Compound, Space group, Functional, Elastic Debye temperature [K]
NbHfC2, #160, PBEsol, 527.1